DFT results

A substitutional Au atom (AuSi) in silicon-I (charge +1, spin 1, about Cs symmetry, nucleus: Si with 3 Si at 2.34 to 2.35 Å and 1 Au at 2.44 Å, 2.44 Å from the atom with the most spin) was studied in HSE06 hybrid DFT (remark: the ground state is unsure; the isotropic part lacks core polarization), where its ²⁹Si HFC Axx (principal value of smallest magnitude) equals -25.5 MHz, its ²⁹Si principal hyperfine coupling constant (intermediate in magnitude) equals -26.9 MHz and its ²⁹Si principal hyperfine coupling constant of largest magnitude equals -77.6 MHz.

thermal ALD of Rh on Rh(111) from Rh(CH2CHCH2)(CO)2, then (CH3)2NNH2 (doses: 10 Pa for 2 s then 100 Pa for 10 s, with 5 s purges) was studied in a mean-field microkinetic model on optB88-vdW//rev-vdW-DF2 (worse than guessing on published processes) (remark: this model missed its lab check; the model has no sink for the precursor's carbon, so any that stays limits growth; no growth of Rh, with solid C favoured; that may be false, as this functional puts deposition too far uphill), where its net number of Rh atoms deposited per unit area per cycle at 100 °C equals 0.00 atoms/nm².

Al incorporated on the Hf sublattice next to Al incorporated on the Hf sublattice (AlHf–AlHf) in monoclinic hafnium oxide (charge 0, atom: Hf with 6 O at 1.98 to 2.24 Å, 3.6 Å from the defect) was studied in PBEsol ΔSCF on r2SCAN geometries (remark: such values missed their lab check, which had only other elements; the frozen core may make Hf's shifts 10 to 20% too large), where its Hf 4f binding energy shift with respect to the pristine bulk equals 0.07 eV.

Within r2SCAN+rVV10 on rescaled PBEsol geometries, the B step edge (close-packed, triangular microfacet) on the (111) face of cobalt disilicide (CaF2 structure, single-trilayer step on unreconstructed (331) vicinal, complete Si/Co/Si terraces of width 7.6 Å, next-to-lowest-energy PBEsol edge termination at the center of the chemical potential window, 4-coordinate Si as its least coordinated site, 1 additional Si per edge repeat compared with bulk plus terraces) (remark: rough, as it depends on the slab's thickness; such dipoles came out smaller than the few measured ones) is found to have a step dipole per period along the edge (positive values lower the work function) of -0.069 D.

F interstitial defect in amorphous InGaZnO₄ (site where it relaxes to a fluoride ion in the -1 charge state, d(F–Ga) = 1.88 Å, d(F–In) = 2.49, 2.56 Å, EF = EC, μ_F = ½E(F₂)) was studied in r2SCAN meta-GGA (remark: a learned potential made the glass; not checked against measurements; one site in one model), where its energy required to form the defect in charge state -1 equals -2.89 eV.

Within transition-state theory on HSE06-D3(BJ)//r2SCAN+rVV10, the reaction F* + H* → HF(g) (recombinative desorption) at an atom of a step's edge and the lower terrace's nearest (C-F and Si-H) on stepped 4H-SiC(0001) surface with bilayer steps, H-terminated except at the reaction site (2.62 nm² supercell) (remark: r2SCAN+rVV10 missed its lab check on barriers) is found to have a common logarithm of the reaction rate constant over the barrier (s⁻¹) at T = 1100 °C of 4.1, a common logarithm of the reaction rate constant over the barrier (s⁻¹) at T = 1350 °C of 5.6 and a common logarithm of the reaction rate constant over the barrier (s⁻¹) at T = 1600 °C of 6.8.

Within PBEsol on r2SCAN geometries, the intrinsic stacking fault on (111) in a random diamond-cubic Si0.667Ge0.333 alloy (without segregation) (remark: the same calculation in r2SCAN missed its lab check) is found to have a stacking fault energy of 41.9 mJ/m².

Within r2SCAN meta-GGA, oxygen interstitial defect in a-In-Ga-O, In/Ga = 1/1 (charge 0, as a peroxide ion, with O bonded to In at 2.17 Å, In at 2.19 Å, and O bonded to Ga at 1.96 Å, Ga at 2.20 Å, In at 2.29 Å) (remark: a learned potential made the glass) is found to have a length of the O-O bond of 1.471 Å, a highest defect-mode frequency in the harmonic, fixed-host approximation of 905 cm^-1 and an average Bader charge of those O atoms of -0.73 e.